[DD-RSH-CAM] Cd3STe2 in Imm2, -1% biaxial strain in the (001) plane: calculated band gap = 1.61 eV
[r2SCAN] ScAuZn2 in Fm-3m: calculated band gap = 0.00 eV
[r2SCAN] ScAl2N3 in I-4m2, +2% [001] uniaxial strain: calculated band gap = 2.85 eV
[AM05] ZnPt2In in Pmm2: calculated band gap = 0.00 eV
[HSE06] HfZrAsP in P-6m2: calculated band gap = 0.00 eV
[WC] SnSi3 in P3m1, at 4 GPa: calculated band gap = 0.00 eV
[HSE06] Ba2Au2Zn in Immm, with the lattice vectors of Ba2Rh2Zn: calculated band gap = 0.00 eV
[LDA] Cu2CdSiS2Te2 in C2, +2% [001] uniaxial strain: calculated band gap = 0.58 eV